DFT results

Crystal  System  Method  Surface-normal KE of O (t = 5.09 fs) [eV]  Surface-normal KE of O (t = 11.2 fs) [eV]  Surface-normal KE of O (t = 18.98 fs) [eV]  Surface-normal KE of O (t = 26.69 fs) [eV]  Surface-normal KE of O (t = 37.64 fs) [eV]  Surface-normal KE of O (t = 52.86 fs) [eV]
bare anatase TiO2(101)  recoil ejection of O from the surface, outermost surface O, 2-fold coordinated to Ti, one run after a 9.947 eV kick straight out along the normal, lateral cell area 1.16 nm², 0 K  r2SCAN molecular dynamics  7.91  4.74  3.05  2.14  1.35  0.84